HF-modified Si(100) (3.4 HF nm⁻² added to the bare p(2×2) buckled-dimer surface), recoil ejection of F from the surface, fluorine at the very top of the slab, attached through 1 F–Si bond, recoiling perpendicularly outward, 0 K, 1.18 nm² cell by HSE06 on r2SCAN geometries (remark: the same calculation in r2SCAN missed its lab check on differences between elements' cohesive energies) → unrelaxed removal energy of neutral F (all atoms fixed) 5.70 eV